Calculated properties

With HSE06 on r²SCAN geometries, we obtain for an O atom (bonded to 2 In and 2 Ga; 3.51 Å from the defect) at interstitial H (charge +1; as a hydroxyl; nearest metals Ga at 2.5 Å, Ga at 2.6 Å, Ga at 2.6 Å, Zn at 2.7 Å and In at 2.8 Å) in In-Ga-Zn oxide (amorphous, 2:3:1 metal atomic ratio) (remark: such values missed their lab check; a learned potential made the glass) a ¹⁷O quadrupolar coupling constant C_Q of -2.34 MHz.
With r2SCAN, we obtain for an O atom (bonded to 2 In, 1 Ga and 1 Zn; to 2 In and 1 Ga without the defect; 2.47 Å from the defect) at interstitial H (charge -1; as a hydroxyl; nearest metals Ga at 2.4 Å, Zn at 2.4 Å, In at 2.5 Å, In at 2.8 Å and Ga at 3.3 Å) in melt-quenched amorphous InGaZnO4 (quench rate 3 K/ps) (remark: such values missed their lab check; a learned potential made the glass; it may ionize in a larger cell; metals trap two of the electrons, and in HSE06 such forms are almost never as stable as charge +1; includes a lasting rearrangement of the glass) a ¹⁷O quadrupolar coupling constant C_Q of 1.73 MHz and a η_Q of 0.86.
Calculations on an O atom (bonded to 2 Ga and 1 Zn; 2.92 Å from the defect) at an O vacancy (charge +2; the missing O was bonded to 2 Ga and 1 Zn; nearest metals Ga at 2.0 Å, Ga at 2.4 Å, Zn at 2.7 Å, Ga at 3.5 Å and Ga at 3.7 Å) in a-Ga-Zn-O (cation ratio Ga:Zn = 1:1) with LAK on r²SCAN geometries (remark: such values missed their lab check; a learned potential made the glass) yield a ¹⁷O quadrupolar coupling constant C_Q of 4.41 MHz.
With HSE06 on r²SCAN geometries, we obtain for an O atom (bonded to 1 Ga and 3 Zn; to 1 Ga and 2 Zn without the defect; 2.70 Å from the defect) at interstitial H (charge -1; as a hydroxyl; nearest metals Zn at 2.2 Å, Zn at 2.4 Å, Zn at 2.4 Å, Zn at 2.5 Å and Zn at 2.6 Å) in a-Ga-Zn-O (cation ratio Ga:Zn = 1:2) (remark: such values missed their lab check; a learned potential made the glass; metals trap two of the electrons, and in HSE06 such forms are almost never as stable as charge +1; includes a lasting rearrangement of the glass) a ¹⁷O quadrupolar coupling constant C_Q of -3.28 MHz.
With r2SCAN, we obtain for an O atom (bonded to 1 In, 1 Ga and 1 Zn at 1.85 to 2.16 Å) in In-Ga-Zn oxide (amorphous, 3:2:1 metal atomic ratio) (quenched structure 5, no defects) (remark: such values missed their lab check; a learned potential made the glass) a ¹⁷O quadrupolar coupling constant C_Q of 4.47 MHz and a η_Q of 0.65.
With r2SCAN, we obtain for an O atom (bonded to 4 Ga at 1.91 to 2.25 Å) in amorphous Ga2O3 (quenched structure 5, no defects) (remark: such values missed their lab check; a learned potential made the glass; the sign means little, as η is near 1) a ¹⁷O quadrupolar coupling constant C_Q of 2.21 MHz and a η_Q of 0.97.
With HSE06 on r²SCAN geometries, we obtain for an O atom (bonded to 2 In and 1 Ga; 3.48 Å from the defect) at interstitial H (charge -1; as H on metal; nearest metals Zn at 1.6 Å, Zn at 1.8 Å, Zn at 2.9 Å, In at 3.3 Å and Ga at 3.5 Å) in amorphous In-Ga-Zn oxide (In:Ga:Zn = 1:2:1) (remark: such values missed their lab check; a learned potential made the glass; usually not the lowest form at this charge; includes a lasting rearrangement of the glass) a ¹⁷O quadrupolar coupling constant C_Q of 5.66 MHz.
Calculations on an O atom (bonded to 3 Ga at 1.83 to 1.95 Å) in In-Ga-Zn oxide (amorphous, 1:4:1 metal atomic ratio) (quenched structure 4, no defects) with r2SCAN (remark: such values missed their lab check; a learned potential made the glass) yield a ¹⁷O quadrupolar coupling constant C_Q of 4.85 MHz and a η_Q of 0.58.